DFT results

| Crystal | System | Method | Remark | Core-level Hf 4f7/2 binding energy (from the vacuum level of the adsorbate-free surface, calibrated to one measured line) [eV] |
|---|---|---|---|---|
| pristine monoclinic HfO₂(001) | surface Hf atom (bonded to 6 O, and to O of the adsorbate; 1.2 Å below the adsorbate-free surface's top heavy atom) beside intact adsorbed CO2, coverage 0.95 per nm² | HSE06 ΔSCF on r²SCAN+rVV10 geometries | its lab check passed, but had no case like this; the surface is metastable, as it has a lower form; its calibration, in a metal, may not carry over; less sure for a transition metal in a compound | 22.43 |